Simulation summary

* RhSi [Pnma], dissolved Co, rich limits set by the pure elements or spontaneous vacancies, ignoring other compounds: optB86b-vdW on r²SCAN geometries (remark: the same calculation in r2SCAN missed its lab check) equilibrium activation energy Q for diffusion via Si vacancies in the Rh-rich limit, measured from its lowest-energy site 2.52 eV, activation energy for Si-vacancy-mediated diffusion at equilibrium under Si-rich conditions, referenced to the most stable site 7.22 eV